* YMg4Ag (Pmma): DFT-r2SCAN interband imaginary permittivity ε″ at 0.5 eV 70, interband imaginary permittivity ε″ at 0.75 eV 50, interband imaginary permittivity ε″ at 1 eV 47, interband imaginary permittivity ε″ at 1.25 eV 43, interband imaginary permittivity ε″ at 1.5 eV 34, interband imaginary permittivity ε″ at 2 eV 18
* Y2CoCuAl4 (Amm2): DFT-r2SCAN interband imaginary permittivity ε″ at 0.5 eV 36, interband imaginary permittivity ε″ at 0.75 eV 24, interband imaginary permittivity ε″ at 1 eV 23, interband imaginary permittivity ε″ at 1.25 eV 32, interband imaginary permittivity ε″ at 1.5 eV 26, interband imaginary permittivity ε″ at 2 eV 21
* Sc5MgIr6 (Immm): DFT-r2SCAN interband imaginary permittivity ε″ at 3 eV 7.0, interband imaginary permittivity ε″ at 5 eV 18
* HfCuAl (P-62m): DFT-r2SCAN interband imaginary permittivity ε″ at 0.5 eV 43, interband imaginary permittivity ε″ at 0.75 eV 45, interband imaginary permittivity ε″ at 1 eV 47, interband imaginary permittivity ε″ at 1.25 eV 38, interband imaginary permittivity ε″ at 1.5 eV 30, interband imaginary permittivity ε″ at 2 eV 22
* Ca2FePdN (P4/mmm): DFT-r2SCAN interband imaginary permittivity ε″ at 3 eV 8.6, interband imaginary permittivity ε″ at 5 eV 3.1
* NbNi2Ir (Pmmn): DFT-r2SCAN interband imaginary permittivity ε″ at 0.5 eV 82, interband imaginary permittivity ε″ at 0.75 eV 58, interband imaginary permittivity ε″ at 1 eV 48, interband imaginary permittivity ε″ at 1.25 eV 48, interband imaginary permittivity ε″ at 1.5 eV 45, interband imaginary permittivity ε″ at 2 eV 34
* Y4PtAsTe2 (P2/m): r2SCAN+rVV10 interband imaginary permittivity ε″ at 3 eV 11, interband imaginary permittivity ε″ at 5 eV 10
* Ti4Ir2Zn3 (C2/m): DFT-r2SCAN interband imaginary permittivity ε″ at 0.5 eV 52, interband imaginary permittivity ε″ at 0.75 eV 40, interband imaginary permittivity ε″ at 1 eV 32, interband imaginary permittivity ε″ at 1.25 eV 32, interband imaginary permittivity ε″ at 1.5 eV 29, interband imaginary permittivity ε″ at 2 eV 19
* Sr2Rh2Al3 (C2/m): DFT-r2SCAN interband imaginary permittivity ε″ at 0.5 eV 56, interband imaginary permittivity ε″ at 0.75 eV 52, interband imaginary permittivity ε″ at 1 eV 34, interband imaginary permittivity ε″ at 1.25 eV 24, interband imaginary permittivity ε″ at 1.5 eV 14, interband imaginary permittivity ε″ at 2 eV 9.8
* Pd6Au2Bi (C2/m): DFT-r2SCAN interband imaginary permittivity ε″ at 3 eV 11, interband imaginary permittivity ε″ at 5 eV 5.6
* Ir2FeSi (P4/mmm): DFT-r2SCAN interband imaginary permittivity ε″ at 0.5 eV 21, interband imaginary permittivity ε″ at 0.75 eV 37, interband imaginary permittivity ε″ at 1 eV 36, interband imaginary permittivity ε″ at 1.25 eV 31, interband imaginary permittivity ε″ at 1.5 eV 32, interband imaginary permittivity ε″ at 2 eV 19
* Cr2As (P4/nmm): DFT-r2SCAN interband imaginary permittivity ε″ at 3 eV 13, interband imaginary permittivity ε″ at 5 eV 10